* tetragonal MnBeGeSiAs4 (I-4, no. 82): LAK (remark: doubtful: it includes the strain energy of another functional's geometry) formation enthalpy -0.18 eV per atom
* tetragonal Zr2Ti2PbGa (I4mm, no. 107): vdW-DF-C09 (remark: doubtful: it includes the strain energy of another functional's geometry) formation enthalpy -0.31 eV per atom
* tetragonal Hg3WN4 (I-42m, no. 121): PET-MAD-S 1.6 (machine-learned potential) formation enthalpy 0.44 eV per atom
* tetragonal Ti5WSb2 (P-4m2, no. 115): DFT-LDA formation enthalpy -0.37 eV per atom
* trigonal Zr2TiS2Se4 (P3m1, no. 156): r²SCAN+D3(BJ) formation enthalpy -1.56 eV per atom
* orthorhombic Ti2RuMoN2 (Imm2, no. 44): PET-OMAD-S (machine-learned potential) formation enthalpy -0.87 eV per atom
* TiPt2S5Se (P3m1): rVV10 formation enthalpy -0.73 eV per atom
* Ca5MgTe6 (P31m): optB88-vdW (remark: doubtful: it includes the strain energy of another functional's geometry) formation enthalpy -1.50 eV per atom
* monoclinic Cu2In2STe3 (C2, no. 5): optB88-vdW formation enthalpy -0.35 eV per atom
* tetragonal Y6Pd2Li3Ag (I4mm, no. 107): DFT (PBEsol) formation enthalpy -0.29 eV per atom
* HfInSe2 (R-3m): DFT (PBEsol) formation enthalpy -0.92 eV per atom
* rhombohedral LiScSe2 (R-3m, no. 166): PET-OMAD-S (machine-learned potential) formation enthalpy -1.62 eV per atom
* orthorhombic Ba2Cd2Au4ZnHg (C222, no. 21): r2SCAN meta-GGA formation enthalpy -0.55 eV per atom
* tetragonal MoIr2Zn (P4/mmm, no. 123): RPA@r²SCAN formation enthalpy -0.31 eV per atom
* orthorhombic Na3Sr2CaAsSb2 (Amm2, no. 38): DFT (PBEsol) formation enthalpy -0.83 eV per atom
* Mo3Ir (P2/m): PET-OMat-S (machine-learned potential) formation enthalpy 0.03 eV per atom
* SrCa2Se3 (P-3m1): r2SCAN meta-GGA formation enthalpy -2.33 eV per atom
* tetragonal MgTaRh2 (P4/mmm, no. 123): DFT (PBEsol) formation enthalpy -0.53 eV per atom
* rhombohedral Al5N3P2 (R-3m, no. 166): HSE06 hybrid DFT formation enthalpy -0.61 eV per atom
* MgRh5 (R32): r2SCAN meta-GGA formation enthalpy -0.13 eV per atom
* tetragonal Mg4ZnCu3 (P4/mmm, no. 123): PET-MAD-S 1.6 (machine-learned potential) formation enthalpy -0.08 eV per atom
* RuCo4Al5 (P4/mmm): r²SCAN+rVV10 formation enthalpy -0.56 eV per atom
* W3TiC4 (Pmm2): PET-OMat-S (machine-learned potential) formation enthalpy -0.21 eV per atom
* rhombohedral Zr2AlN (R3m, no. 160): RPA@r²SCAN formation enthalpy -1.14 eV per atom